Calculated properties

Formula	Symmetry	Method	Remark	Result
Sm3FeGaS7	P63	r2SCAN	4f levels left out; 4f moments left out	pressure coefficient of the band gap dE_g/dP -14.8 meV/GPa; calculated band-gap deformation potential dE_g/d ln V 0.96 eV; calculated a_V (lowest direct gap) 0.28 eV; logarithmic volume derivative of the magnetic moment 0.15; inverse volume compressibility 64.8 GPa
PrCrGe₃	P6₃/mmc, no. 194	r2SCAN	-	E_form -0.44 eV atom⁻¹